Calculated properties

Crystal  Space group  Functional  Result
intermetallic FePd$_2$  I4/mmm  r2SCAN  mean specific surface energy of the Wulff polyhedron 1.66 J m-2; ECS flatness 1.2; elongation of the Wulff shape 1; sphericity of the equilibrium crystal shape 0.94; formation energy at a particle size of 5 nm 0.025 eV per atom
CuAlTa4Te4  P422  r2SCAN+rVV10  mean specific surface energy of the Wulff polyhedron 0.34 J m-2; dominant facet family's share of the equilibrium crystal shape (ECS) area 86 %; ECS flatness 1; elongation of the Wulff shape 4.54; sphericity of the equilibrium crystal shape 0.68; formation energy at a particle size of 5 nm -0.230 eV per atom
Zr4SnTa2O14  C2/c  r2SCAN  mean specific surface energy of the Wulff polyhedron 0.81 J m-2; dominant facet family's share of the equilibrium crystal shape (ECS) area 50 %; ECS flatness 2.37; elongation of the Wulff shape 1.03; sphericity of the equilibrium crystal shape 0.81; formation energy at a particle size of 5 nm -3.201 eV per atom
La$_3$Co$_4$Si$_2$B$_2$Br  P4/mmm  r2SCAN  mean specific surface energy of the Wulff polyhedron 0.33 J m-2; dominant facet family's share of the equilibrium crystal shape (ECS) area 81 %; ECS flatness 9.27; elongation of the Wulff shape 1